DFT results

[r2SCAN+rVV10] tetragonal Ca₂BeMoN₄ (I4̄, No. 82): mean atomic volume = 13 Å³ per atom
[PBE] TaMo2B2 (P4/mbm): crystal density = 11.05 g cm⁻³, energy above the lowest-energy combination of other phases = 20 meV per atom, atomization energy per atom = 7.19 eV per atom, electronic density of states at the Fermi level N(EF) = 0.45 per eV per atom
[r2SCAN+rVV10] monoclinic PbYCl₅ (C2/c, No. 15): formation energy = -2.1 eV per atom
[HSE06] rhombohedral Cs₄ZnAs₂ (R3̄m, No. 166): calculated smallest direct gap = 1.60 eV
[r2SCAN] monoclinic TiNbS₂ (P2₁/m, No. 11): formation energy = -1.4 eV per atom
[r2SCAN] monoclinic FeMoO₅ (Cm, No. 8): calculated bandgap = 2.1 eV
[r2SCAN+rVV10] hexagonal CsMgBr₃ (caesium magnesium bromide) (P6₃/mmc, No. 194): shear modulus μ = 8.4 GPa, elastic modulus (E) = 22 GPa
[r2SCAN] monoclinic Sc₂Cl₃ (scandium sesquichloride) (C2/m, No. 12): crystal density = 2.79 g cm⁻³, energy above the lowest-energy combination of other phases = 13 meV per atom, atomization energy per atom = 4.40 eV per atom